DFT results

compound & expt. & method & computed least direct gap [eV] \\
\hline
tetragonal perovskite barium titanium oxide & smallest direct gap 3.05 eV (298 K, optical absorption) & hybrid DFT (HSE06) & 3.77 \\